First-principles data

formula  symmetry  method  transverse speed of sound in a polycrystal [km/s]  elastic Debye temperature [K]
SnInPd5Ni  Amm2, no. 38  MACE-MPA-0 (machine-learned potential)  2.004  266.3